Q: What does HSE06 give for SnFeF6 in C2/m?
A: The max. abs. magnetic moment per Fe atom (within atomic spheres) is 3.47 μ_B.

Task: estimate the HSE06 result for IrCuRbCl6 in C2.
Answer: max. abs. magnetic moment per Cu atom (within atomic spheres) 0.68 μ_B

Task: estimate the HSE06 result for PtK3O2 in Pnnm.
Answer: max. abs. magnetic moment per Pt atom (within atomic spheres) 0.43 μ_B and max. abs. magnetic moment per O atom (within atomic spheres) 0.20 μ_B

Q: What does HSE06 give for IrF4 in Cmce?
A: The max. abs. magnetic moment per Ir atom (within atomic spheres) is 0.47 μ_B and the max. abs. magnetic moment per F atom (within atomic spheres) is 0.13 μ_B.